Ag3As2O7 (P21/c) by r²SCAN -> highest magnetic moment on any atom 0.26 Bohr magnetons, Js 0.07 T, absolute DOS spin polarization at EF 98 %, energy by which FM order is favored over the best competing order 8 meV per magnetic atom
MnReO5 (P-1) by r²SCAN -> highest magnetic moment on any atom 3.12 Bohr magnetons, Js 0.00 T, energy by which FM order is favored over the best competing order -29 meV per magnetic atom